Computed values

Calculations on Ti₂GeSi₃ (C2) with PET-MAD-S 1.6 (machine-learned potential) yield a formation energy of -0.5 eV per atom. Calculations on Cs₂PdPt₂Se₄ (Fmmm) with rev-vdW-DF2 yield a formation energy of -0.7 eV per atom.